{"compound": "La₂Pt₃AuAl₄", "space_group": "P-4m2, #115", "method": "r²SCAN", "states at the Fermi level [per eV per atom]": 0.67}
{"compound": "TiTa₅", "space_group": "P2₁/m, #11", "method": "r²SCAN", "states at the Fermi level [per eV per atom]": 1.41}